bare RuAl(110), surface Ru atom (bonded to 6 Al and 4 Ru, and to O of the adsorbate; level with the adsorbate-free surface's top heavy atom) beside intact adsorbed HCOOH, coverage 1.00 per nm² / r2SCAN ΔSCF on r2SCAN+rVV10 geometries (remark: its lab check passed, but had no case like this; its calibration, in a metal, may not carry over; at best metastable, as a reacted form is lower) / EB(Ru 3d5/2) (EF = 0, calibrated to one experimental line) 278.66 eV
clean Ru(0001) surface, Ru atom (in O3Ru; bonded to 3 O, and to 2 Ru of the surface) of the adsorbed product of the step RuO4 → RuO3* + O*, at a coverage of 0.99/nm² / r2SCAN ΔSCF on r2SCAN+rVV10 geometries (remark: its lab check passed, but had no case like this; the product may have lower forms; less sure for a transition metal in a compound) / EB(Ru 3d5/2) (EF = 0, calibrated to one experimental line) 281.64 eV / XPS chemical shift of Ru 3d5/2 from the substrate component 1.65 eV / initial-state term of ΔEB(Ru 3d5/2) relative to the substrate line 1.55 eV / core-hole screening contribution to the Ru 3d5/2 BE shift relative to the substrate signal 0.10 eV
fully H-covered 4H-SiC(0001) (one adatom on each surface Si site), Ru atom (in H3O4Ru; bonded to 4 O, and to 2 Si and C of the surface) of reacted RuO4 (split into ORu (on C and Si) and 3 × OH (with H from the slab, on Si)), at a coverage of 1.02/nm² / r2SCAN ΔSCF on r2SCAN+rVV10 geometries (remark: its lab check passed, but had no case like this; its calibration, in a metal, may not carry over; other products may be lower; less sure for a transition metal in a compound) / Ru 3d5/2 binding energy (referenced to the vacuum level of the adsorbate-free surface, calibrated to one measured line) 285.90 eV
Si3N4 (amorphous, 4.3 NH2 + 4.3 NH per nm²), Ru atom (in C9H10O2Ru; bonded to 8 C) of reacted RuCpEt(CO)2 (inserted into a surface Si-N bond), at a coverage of 0.86/nm² / PBEsol ΔSCF on r2SCAN+rVV10 geometries (remark: its lab check passed, but had no case like this; one small patch, and a learned potential made the glass; the surface is metastable, as it has a lower form; its calibration, in a metal, may not carry over; other products may be lower; less sure for a transition metal in a compound) / Ru 3d5/2 binding energy (referenced to the vacuum level of the adsorbate-free surface, calibrated to one measured line) 284.36 eV